AlC$_4$HfTa$_2$ (P1, #1) was studied in DFT (PBEsol), where its volume equals 11.0 Å³/atom.
Within MS-B86bl, CoIr$_2$Mo (Amm2, #38) is found to have an electronic density of states near the Fermi level (within about 0.2 eV) of 0.583 states/eV per atom, a spin polarisation in the vicinity of the Fermi level of 17.74 % and a largest local magnetic moment (spin contribution) of 1.345 Bohr magnetons.
Fe2Pt7 (P-31m) was studied in BEEF-vdW, where its magnetization M equals 0.96 Bohr magnetons per atom.
Within r2SCAN+D3(BJ)-ATM, AgBiS (P1) is found to have a formation energy per atom of -0.12 eV/atom.
Within SCAN+rVV10, ZrS2 (P63mc) (-1% biaxial strain in the (0001) plane) is found to have a volume of 22.9 Å³/atom.
NiRu$_2$ (Pnma, #62) was studied in MACE-MPA-0 (machine-learned potential), where its incompressibility equals 263 GPa.
Au$_2$FeGa (Fm-3m, #225) was studied in PET-OMat-S (machine-learned potential) (remark: not the ground state), where its C44 equals 35.30 GPa, its Hill-averaged Poisson ratio equals 0.440, its speed of sound (longitudinal, polycrystalline) equals 3.188 km/s, its polycrystalline shear wave velocity equals 1.047 km/s and its Debye temperature from elastic constants equals 140.4 K.
Within DFT (PBEsol), SrHOCl (P63mc) (remark: doubtful) is found to have a m$_h$* (harmonic average over directions) of 4.184 m₀.
Within DFT (PBEsol), AuInS$_2$ (P4$_2$/m, #84) (remark: doubtful: it relaxed to a cell whose proportions differ from the given one's by over 8%) is found to have a formation energy per atom of -0.33 eV/atom.
Within r2SCAN meta-GGA, Ba$_3$Cu$_2$O$_5$S$_2$Sc$_2$ (I4/mmm, #139) ((110)-plane biaxial strain: +0.5%) is found to have a strain along the (110) plane normal of -0.309 %.
S$_2$W (P-6m2, #187) (pressure: 4.5 GPa) was studied in LDA+SOC, where its electron band mass equals 0.47 m₀.
Within HSE06 hybrid DFT, GeHfO$_3$ (Pm-3m, #221) (pressure: 3 GPa) is found to have a volume of 13.3 Å³/atom.